DFT results

1. monoclinic bismuth orthoniobate (No. 13): G₀W₀@r2SCAN (with r2SCAN's spin-orbit coupling added) smallest direct bandgap in single-shot GW (G₀W₀) with spin–orbit effects 3.34 eV, calculated G₀W₀+SOC gap difference E_g(direct) − E_g(fundamental) 0.00 eV
2. monoclinic Pb3TiO5 (No. 4): G₀W₀@r2SCAN (with r2SCAN's spin-orbit coupling added) smallest direct bandgap in single-shot GW (G₀W₀) with spin–orbit effects 4.07 eV, calculated G₀W₀+SOC gap difference E_g(direct) − E_g(fundamental) 0.19 eV
3. orthorhombic Be3ZnGa4As4Te4 (No. 17): G₀W₀@r2SCAN (with r2SCAN's spin-orbit coupling added) smallest direct bandgap in single-shot GW (G₀W₀) with spin–orbit effects 2.28 eV, calculated G₀W₀+SOC gap difference E_g(direct) − E_g(fundamental) 0.03 eV
4. orthorhombic CdS2 (No. 58): G₀W₀@r2SCAN (with r2SCAN's spin-orbit coupling added) smallest direct bandgap in single-shot GW (G₀W₀) with spin–orbit effects 2.26 eV, calculated G₀W₀+SOC gap difference E_g(direct) − E_g(fundamental) 0.35 eV
5. cubic ordered Mg0.25Zn0.75Te (No. 215): G₀W₀@r2SCAN (with r2SCAN's spin-orbit coupling added) smallest direct bandgap in single-shot GW (G₀W₀) with spin–orbit effects 2.43 eV, calculated G₀W₀+SOC gap difference E_g(direct) − E_g(fundamental) 0.00 eV
6. orthorhombic CsLiO (No. 64): G₀W₀@r2SCAN (with r2SCAN's spin-orbit coupling added) smallest direct bandgap in single-shot GW (G₀W₀) with spin–orbit effects 4.36 eV, calculated G₀W₀+SOC gap difference E_g(direct) − E_g(fundamental) 0.00 eV
7. orthorhombic Cs2Te2 (No. 55): G₀W₀@r2SCAN (with r2SCAN's spin-orbit coupling added) smallest direct bandgap in single-shot GW (G₀W₀) with spin–orbit effects 2.56 eV, calculated G₀W₀+SOC gap difference E_g(direct) − E_g(fundamental) 0.07 eV
8. triclinic Li9In2N5 (No. 2): G₀W₀@r2SCAN (with r2SCAN's spin-orbit coupling added) smallest direct bandgap in single-shot GW (G₀W₀) with spin–orbit effects 2.63 eV, calculated G₀W₀+SOC gap difference E_g(direct) − E_g(fundamental) 0.00 eV
9. orthorhombic magnesium thioindate (No. 62): G₀W₀@r2SCAN (with r2SCAN's spin-orbit coupling added) smallest direct bandgap in single-shot GW (G₀W₀) with spin–orbit effects 3.09 eV, calculated G₀W₀+SOC gap difference E_g(direct) − E_g(fundamental) 0.00 eV
10. monoclinic LuMgAlSiO6 (No. 7): G₀W₀@r2SCAN (with r2SCAN's spin-orbit coupling added) smallest direct bandgap in single-shot GW (G₀W₀) with spin–orbit effects 8.98 eV, calculated G₀W₀+SOC gap difference E_g(direct) − E_g(fundamental) 0.09 eV
11. half-Heusler ScNiSb: G₀W₀@r2SCAN (with r2SCAN's spin-orbit coupling added) smallest direct bandgap in single-shot GW (G₀W₀) with spin–orbit effects 1.63 eV, calculated G₀W₀+SOC gap difference E_g(direct) − E_g(fundamental) 0.92 eV
12. Zn4GaAlAs2Se4 (C2): G₀W₀@r2SCAN (with r2SCAN's spin-orbit coupling added) smallest direct bandgap in single-shot GW (G₀W₀) with spin–orbit effects 2.38 eV, calculated G₀W₀+SOC gap difference E_g(direct) − E_g(fundamental) 0.00 eV
13. hexagonal ScBeAlSiC3 (No. 186): G₀W₀@r2SCAN smallest direct bandgap in single-shot GW (G₀W₀) with spin–orbit effects 2.26 eV, calculated G₀W₀+SOC gap difference E_g(direct) − E_g(fundamental) 1.31 eV
14. tetragonal K2Li4O3 (No. 139): G₀W₀@r2SCAN smallest direct bandgap in single-shot GW (G₀W₀) with spin–orbit effects 5.89 eV, calculated G₀W₀+SOC gap difference E_g(direct) − E_g(fundamental) 0.02 eV
15. orthorhombic In3AsSe3 (No. 25): G₀W₀@r2SCAN (with r2SCAN's spin-orbit coupling added) smallest direct bandgap in single-shot GW (G₀W₀) with spin–orbit effects 1.22 eV, calculated G₀W₀+SOC gap difference E_g(direct) − E_g(fundamental) 0.00 eV
16. orthorhombic Na2Nb2MoO6 (No. 20): G₀W₀@r2SCAN (with r2SCAN's spin-orbit coupling added) smallest direct bandgap in single-shot GW (G₀W₀) with spin–orbit effects 2.06 eV, calculated G₀W₀+SOC gap difference E_g(direct) − E_g(fundamental) 0.00 eV